DFT results

Crystal & Method & Most stable charge with Fermi level in mid gap [e] \\
\hline
W/2H-WSe$_{2}$ (adatom on a free-standing monolayer, ε$_{xx}$ = ε$_{yy}$ = +2%) & r2SCAN+rVV10 & 0.00 \\